{"formula": "monoclinic Cd3Se2S", "sg": "Cc", "case": "interstitial H", "xc": "r2SCAN+rVV10", "volume change on inserting one H atom [Å^3]": 24.2, "total magnetic moment of the cell with one extra H atom relative to the pristine cell [μB]": 0.00}
{"formula": "tetragonal ordered Cd0.8Zn0.2Te", "sg": "I-4", "case": "Te vacancy defect", "xc": "the study of a defect (r2SCAN+rVV10, against HSE06's band edges)", "formation energy of the defect with the Fermi level at mid-gap, under growth conditions that favour it [eV]": 1.73}
{"formula": "Ca3Ga2Sn2", "sg": "Immm", "case": "interstitial N", "xc": "r2SCAN", "binding energy of a single interstitial N atom [eV]": 0.27, "volume change on inserting one N atom [Å^3]": 9.7, "total magnetic moment of the cell with one extra N atom relative to the pristine cell [μB]": 0.00}
{"formula": "monoclinic rubidium zinc oxide Rb2Zn2O3", "sg": "C2/m", "xc": "HSE06", "calculated Eg [eV]": 3.06}
{"formula": "Mn2Co3Al", "sg": "Cmmm", "case": "(010) surface", "xc": "RPBE", "ΔE_O (RPBE) [eV]": -0.91, "ΔE_N (RPBE) [eV]": -1.15, "nitrogen adsorption energy minus oxygen adsorption energy calculated with the RPBE functional [eV]": -0.231}
{"formula": "rhombohedral indium niobium technetium oxide In16Nb15TcO48", "sg": "R3", "case": "NSP calculation", "xc": "r2SCAN+rVV10", "formation energy from the elements [eV per atom]": -2.26}
{"formula": "tetragonal Nb-Cu compound Nb5Cu(103) slab", "sg": "P4/mmm", "xc": "r2SCAN", "vacuum work function [eV]": 4.35}
{"formula": "orthorhombic Fr3As2Cl9", "sg": "Pnma", "xc": "r2SCAN", "hydrogenic donor ionization energy ED [meV]": 60.7, "donor Bohr radius [Å]": 7.2, "static permittivity εs in the screened Coulomb potential of a point charge": 19.8}
{"formula": "chalcopyrite silver gallium ditelluride", "case": "neutral Te vacancy defect, Te-rich chemical potentials", "xc": "r2SCAN+rVV10", "energy of formation [eV]": 2.42}
{"formula": "monoclinic SnH3CPO3", "sg": "P21/c", "xc": "r2SCAN+rVV10", "net magnetization [μB/atom]": 0.00}
{"formula": "CaPtF6", "sg": "R-3", "xc": "r2SCAN", "G [GPa]": 14, "E [GPa]": 34}
{"formula": "monoclinic Ti-Ta-W compound TiTa8W2", "sg": "C2/m", "xc": "PBEsol", "G [GPa]": 74, "E [GPa]": 199}